{"formula": "Nb3MoCu2Al6", "sg": "P3m1, No. 156", "xc": "PBEsol", "heat of formation [eV atom⁻¹]": -0.4}
{"formula": "ScTiNi", "sg": "Pnma, No. 62", "xc": "PET-OMat-S (machine-learned potential)", "heat of formation [eV atom⁻¹]": -0.4}